Simulation summary

the study of a defect (r²SCAN, against HSE06's band edges) run on alpha-magnesium sesquicarbide, O in an interstitial position finished: formation energy of the defect with the Fermi level at mid-gap, under growth conditions that favour it = 4.26 eV, ΔEf of the interstitial (EF at mid-gap, μ of the pure element) = -1.68 eV